First-principles data

r2SCAN meta-GGA gives L12 Pd3Pb a PDOS(E_F) of palladium 4d orbitals per eV per atom of Pd of 0.19, a PDOS(E_F) of lead 6s orbitals per eV per atom of Pb of 0.013 and a PDOS(E_F) of lead 6p orbitals per eV per atom of Pb of 0.063.

r2SCAN meta-GGA predicts that Ba2RhGa2 (C2/m) has a PDOS(E_F) of barium 5d orbitals per eV per atom of Ba of 0.52, a PDOS(E_F) of rhodium 4d orbitals per eV per atom of Rh of 0.47, a PDOS(E_F) of gallium 4s orbitals per eV per atom of Ga of 0.038 and a PDOS(E_F) of gallium 4p orbitals per eV per atom of Ga of 0.64.

r2SCAN meta-GGA gives Ca2Pt3AgSi4 (No. 115) a PDOS(E_F) of calcium 3d orbitals per eV per atom of Ca of 0.35, a PDOS(E_F) of platinum 5d orbitals per eV per atom of Pt of 0.26, a PDOS(E_F) of silver 4d orbitals per eV per atom of Ag of 0.10 and a PDOS(E_F) of silicon 3p orbitals per eV per atom of Si of 0.44.

r2SCAN meta-GGA predicts that La3Ir4Si4 (No. 71) has a PDOS(E_F) of lanthanum 5d orbitals per eV per atom of La of 0.57, a PDOS(E_F) of lanthanum 4f orbitals per eV per atom of La of 0.087, a PDOS(E_F) of iridium 5d orbitals per eV per atom of Ir of 0.36 and a PDOS(E_F) of silicon 3p orbitals per eV per atom of Si of 0.39.

r2SCAN meta-GGA gives Sc2Ir4GaSi3 (No. 115) a PDOS(E_F) of scandium 3d orbitals per eV per atom of Sc of 0.97, a PDOS(E_F) of iridium 5d orbitals per eV per atom of Ir of 0.42, a PDOS(E_F) of gallium 4s orbitals per eV per atom of Ga of 0.031, a PDOS(E_F) of gallium 4p orbitals per eV per atom of Ga of 0.47 and a PDOS(E_F) of silicon 3p orbitals per eV per atom of Si of 0.36.

r2SCAN+rVV10 predicts that RbEuSiS4 (No. 19) has a PDOS(E_F) of europium 5d orbitals per eV per atom of Eu of 0.029, a PDOS(E_F) of europium 4f orbitals per eV per atom of Eu of 0.78, a PDOS(E_F) of silicon 3p orbitals per eV per atom of Si of 0.002 and a PDOS(E_F) of sulfur 3p orbitals per eV per atom of S of 0.14.

r2SCAN meta-GGA gives Zr8Te2S (No. 12) a PDOS(E_F) of zirconium 4d orbitals per eV per atom of Zr of 0.76, a PDOS(E_F) of tellurium 5s orbitals per eV per atom of Te of 0.010, a PDOS(E_F) of tellurium 5p orbitals per eV per atom of Te of 0.068 and a PDOS(E_F) of sulfur 3p orbitals per eV per atom of S of 0.053.

r2SCAN meta-GGA predicts that ZrNiIr2 (No. 123) has a PDOS(E_F) of zirconium 4d orbitals per eV per atom of Zr of 0.18, a PDOS(E_F) of nickel 3d orbitals per eV per atom of Ni of 0.76 and a PDOS(E_F) of iridium 5d orbitals per eV per atom of Ir of 0.81.